DFT results

crystal & symmetry & theory & calculated band-gap energy [eV] \\
\hline
AlCuPtRu & F$\bar{4}$3m & HSE06 & 0.00 \\
Ge$_{5}$Nb$_{2}$SiTa & C2 & PBEsol & 0.00 \\
Ba2TiGeO6 & P4/mmm & evGW0@PBEsol & 4.19 \\
SrLaFe2O5 & P4/mmm & HISS & 0.00 \\